At the r²SCAN+rVV10 level, Th2ScH6 in Immm shows a density ρ of 7.85 g/cm^3, an energy relative to competing phases of 29 meV atom⁻¹, a cohesive energy E_c of 4.07 eV atom⁻¹ and a DOS(E_F) of 0.18 per eV per atom.
At the r2SCAN meta-GGA level, MnTaAsO2 in No. 63 shows a volume of 16.5 Å3/atom.
According to DFT (PBE), Sc4Sb2O in No. 139 has a density ρ of 5.17 g/cm^3, an energy relative to competing phases of 78 meV atom⁻¹, a cohesive energy E_c of 4.99 eV atom⁻¹ and a DOS(E_F) of 0.63 per eV per atom.
According to r2SCAN meta-GGA, GdBS3 in P-1 has a magnetic moment of 1.40 μB per atom.
According to r²SCAN+rVV10, Cs2CuCo(CN)6 in No. 225 has an E_f of -0.06 eV atom⁻¹.
At the r2SCAN meta-GGA level, Eu3ZnN in No. 221 shows a density ρ of 7.08 g/cm^3, an energy relative to competing phases of 86 meV atom⁻¹, a cohesive energy E_c of 3.14 eV atom⁻¹ and a DOS(E_F) of 2.04 per eV per atom.
According to r²SCAN+rVV10, Ba3Ni4C16 in No. 69 has a volume of 14.3 Å3/atom.
According to HSE06 hybrid DFT, RaCeO3 in No. 74 has a computed direct band gap of 4.09 eV.